Calculated properties

Within GGA-PBEsol, Ti4B3C in Cm is found to have a density of states N(E) averaged over approximately EF ± 0.4 eV of 0.492 states/eV per atom, a GH of 208.9 GPa, a polycrystalline Young's modulus (Hill) of 482.6 GPa, a maximum phonon frequency at Γ (simulation cell) of 766.2 cm-1, a Hill-averaged Poisson ratio of 0.155 and a longitudinal acoustic velocity (polycrystalline average) of 10.22 km s⁻¹.

monoclinic SbNO in Cc, No. 9 (-0.5% biaxial strain in the (001) plane) was studied in GGA-PBEsol, where its εs equals 8.1.

Al2B3N5 in R3m (at 20 GPa) was studied in GW (G₀W₀@PBEsol), where its calculated minimum direct band gap equals 5.055 eV.

trigonal ordered Hf1.5Zr0.5CS in P3m1, No. 156 was studied in GGA-PBEsol, where its lowest zone-center optical phonon frequency (negative if imaginary) equals 83.90 cm-1, its phonon-induced electrical resistivity parallel to the basal plane at 300 K equals 10.72 μΩ·cm, its e-ph resistivity at 300 K (I ∥ c) equals 19.11 μΩ·cm, its dimensionless electron–phonon coupling λel-ph equals 0.138 and its average distance an electron travels between collisions at 300 K equals 24.17 nm.

Within PET-MAD-S 1.6 (machine-learned potential), rhombohedral ordered In0.8Al0.2As0.2Sb0.8 in R3m, No. 160 is found to have a GH of 22.87 GPa, a polycrystalline Young's modulus (Hill) of 58.99 GPa, a single-crystal elastic constant C11 of 78.67 GPa, a single-crystal elastic constant C12 of 30.29 GPa, a single-crystal elastic constant C13 of 27.81 GPa and a single-crystal elastic constant C33 of 92.39 GPa.

rhombohedral Na2PtI6 in R-3, No. 148 (+3% uniaxial strain along [11-20], other dimensions held) was studied in PET-OMat-S+D3(BJ) (machine-learned potential), where its strain energy equals 2.700 meV atom⁻¹ and its uniaxial stress (tension positive) equals 0.841 GPa.

Within SevenNet-l3i5 (machine-learned potential), trigonal LaYCN2O2 in P3m1, No. 156 (at 20 GPa) is found to have a lowest zone-center optical phonon frequency (negative if imaginary) of 85.90 cm-1.

tetragonal LaNaOS in P4/nmm, No. 129 was studied in optB88-vdW, where its single-crystal elastic constant C13 equals 37.23 GPa, its single-crystal elastic constant C33 equals 92.77 GPa, its single-crystal elastic constant C44 equals 27.16 GPa, its Hill-averaged Poisson ratio equals 0.270, its longitudinal acoustic velocity (polycrystalline average) equals 4.995 km s⁻¹ and its polycrystalline transverse sound velocity equals 2.806 km s⁻¹.

monoclinic AsSeBr in P2_1/m, No. 11 was studied in r²SCAN+D3(BJ)-ATM, where its directionally averaged hole effective mass (harmonic mean) equals 1.121 m₀.

rhombohedral ordered Sc0.5In0.5N in R-3m, No. 166 was studied in GGA-PBEsol, where its B0 equals 196 GPa.

Within HSE, orthorhombic Si4C3Ge in Pmm2, No. 25 (+2% biaxial strain in the (001) plane) is found to have a lowest zone-center optical phonon frequency (negative if imaginary) of 139.4 cm-1.

orthorhombic ordered Si0.5Ge0.5Cl2 in Pmn2_1, No. 31 (+3% biaxial strain in the (100) plane, other dimensions held) was studied in HISS, where its calculated minimum direct band gap equals 3.289 eV.

Within r²SCAN, orthorhombic Ba2ZnO3 in Immm, No. 71 is found to have a lowest zone-center optical phonon frequency (negative if imaginary) of -92.25 cm-1.

rhombohedral Ag2InSnSb2 in R3m, No. 160 (-2.25% uniaxial strain along [0001], other dimensions held) was studied in SCAN, where its density of states N(E) averaged over approximately EF ± 0.2 eV equals 0.358 states/eV per atom.

hexagonal MoCu3 in P6_3/mmc, No. 194 was studied in BEEF-vdW, where its volume per atom equals 13.3 A^3/atom.

orthorhombic LaPdPt4 in Cmmm, No. 65 was studied in GGA-PBEsol, where its volume per atom equals 18.2 A^3/atom.